| crystal | case | theory | remark | overall Ea (max. rise from any state to a later state, incl. desorption) [eV] |
|---|---|---|---|---|
| α-cristobalite SiO2(101) at a hydroxyl coverage of 4.9 nm⁻² (one OH per silanol Si) | reaction O-SiI3* + H → O-SiI2* + HI (ligand's removal by a hydrogen atom; following O-H* + SiI4 → O-SiI3* + HI; the grafted Si is bonded to one O of the surface), 1.63 nm² cell | HSE06-D3(BJ)//r²SCAN+rVV10 with a CCSD(T) cluster correction | not checked against measurements; no saddle was found | 0.40 |